Computed values

monoclinic YInO3 (Cm) | r2SCAN | density ρ 6.387 g/cm^3 | average nearest-neighbour interatomic distance 2.180 Å | unit-cell parameter a 13.97 Å | b-axis lattice constant 3.403 Å | c lattice constant 8.368 Å | lattice parameter β (conventional cell) 99.21 °
hexagonal Rb3AgTe (P6_3/m) | rev-vdW-DF2 (remark: doubtful: it includes the strain energy of another functional's geometry) | heat of formation -0.6 eV atom⁻¹
monoclinic SbScSe2Te (Cm) | r2SCAN+D3(BJ) | directional harmonic mean hole mass ⟨1/m_h*⟩⁻¹ 0.411 m0
cubic YLaIrZn (F-43m) | r2SCAN | heat of formation -0.6 eV atom⁻¹